WC predicts that Pb2CdBeSe4 (P3m1) has a CBM effective mass of 0.72 mₑ.